Calculated properties

With DFT-r2SCAN, we obtain for the W_Cu–Cl_Cu defect pair in cubic Cu (space group Fm-3m) (supercell of 108 sites, relaxed pair distance 4.92 Å, unrelaxed 5.05 Å, 1 shared host neighbour) (remark: this method missed its lab check on indium's pairs in Cu and Ag) a binding energy (positive for attraction) of 0.072 eV.